DFT results

## bare Ru(0001), one impact of a neutral 15 eV Ar atom, incident along the normal, on a line that passes 0.77 Å from Ru at the top and 1.30 Å from Ru 2.0 Å below the top, slab at 0 K
r2SCAN molecular dynamics results
remark: one trajectory, not a mean
max. Ar depth relative to the highest host atom (positive below, negative above): -1.28 Å
closest approach d_min of the incident particle to any Ru atom: 1.66 Å
largest recoil energy imparted to any one ruthenium atom of the target: 5.34 eV